Task: estimate the r2SCAN, averaged at 300 K result for CdO₆TeZn₂ (R3).
Answer: avg. m_h* 3.19 m₀